Simulation summary

Ni2CuAl in I4/mmm, -0.5% biaxial strain in the (001) plane
functional: mBEEF
mean atomic volume: 11 Å^3/atom